First-principles data

Ba6Sn2OS (Fm-3m) by r2SCAN+rVV10 -> volume per atom 36.6 Å³/atom
KPbYCl6 (P-31c) by r2SCAN+rVV10 -> volume per atom 31.7 Å³/atom